Simulation summary

V2IrC [P63/mmc]; DFT-r2SCAN; unit cell dimension a: 2.840 angstrom; lattice parameter c: 13.04 angstrom; mass density: 11.16 g/cc; mean nearest-neighbour distance: 2.167 angstrom; shortest interatomic distance d_min: 1.995 angstrom
Pt5SSe5Te4 [P3m1], Bi substituting for Se (site 2 of 5), 1 in 15; r2SCAN+D3(BJ); unit cell dimension a: 3.864 angstrom; lattice parameter c: 25.83 angstrom; average nearest-neighbor distance at the 3-coordinate dopant site: 2.734 angstrom; relative variation of the volume per atom: 0.756 %
Cu2InAlSSe3 [P1]; DFT-r2SCAN; unit cell dimension a: 5.623 angstrom; lattice parameter b: 5.624 angstrom; lattice parameter c: 6.856 angstrom
tetragonal AgCuSb [P4/nmm, no. 129]; DFT-r2SCAN; unit cell dimension a: 4.242 angstrom; lattice parameter c: 6.282 angstrom; mass density: 8.611 g/cc; mean nearest-neighbour distance: 2.731 angstrom; shortest interatomic distance d_min: 2.729 angstrom
orthorhombic La4Ni3Sb8 [Fmm2, no. 42]; DFT-r2SCAN; unit cell dimension a: 8.830 angstrom; lattice parameter b: 8.830 angstrom; lattice parameter c: 20.07 angstrom
hexagonal Mg3Pd2AuGa3 [P-62m, no. 189], Mg-site In (In_{Mg}), 1-in-9 replacement; DFT-r2SCAN; unit cell dimension a: 7.386 angstrom; lattice parameter c: 3.227 angstrom; average nearest-neighbor distance at the 13-coordinate dopant site: 2.983 angstrom; relative variation of the volume per atom: 0.936 %
monoclinic Cd5ZnTe6 [Pm, no. 6], Te-site Sb (Sb_{Te}) (site 5 of 6), 1-in-12 replacement; DFT-r2SCAN; unit cell dimension a: 7.913 angstrom; lattice parameter b: 4.571 angstrom; lattice parameter c: 11.27 angstrom; average nearest-neighbor distance at the 4-coordinate dopant site: 2.710 angstrom; relative variation of the volume per atom: -0.334 %
tetragonal PtCu8 [I4/mmm, no. 139]; DFT-r2SCAN; unit cell dimension a: 7.680 angstrom; lattice parameter c: 3.653 angstrom